- MnTiO4 [P21212]: r2SCAN+U E_f -2.5 eV per atom
- ZnBeS2 [No. 26]: HSE06 with spin-orbit coupling where it matters, averaged at 300 K, over all directions average effective mass of holes with the HSE06 hybrid functional 0.83 m0
- Cu2ReBr6 [No. 14]: r2SCAN+rVV10 E_f -0.4 eV per atom
- Cu2MgSiTe4 [Pmn21]: r2SCAN+rVV10 shear modulus 22 GPa, Young's modulus 58 GPa
- Rb2B3C13 [No. 191]: r2SCAN meta-GGA E_f -0.1 eV per atom
- CdSnBi2 [I-42d], (211) surface: r2SCAN+rVV10 surface formation energy 0.4 J/m^2
- Hf3SnC2 [P63/mmc], (0001) surface: r2SCAN meta-GGA r2SCAN molecular adsorption energy of H2O -0.83 eV
- MgRu4Os2Al2Si7 [No. 2]: r2SCAN meta-GGA mean atomic volume 14 Å³/atom